First-principles data

ωB97M-V/SMD//B3LYP-D4 with no outer waters gives [Ag(C3H3N2)2]- in aqueous media (linear, singlet, ligand bound by 2 ring N; ligand, in any protonation state: imidazole) a Wiberg bond order from Ag to the ligand's ring N of 0.32.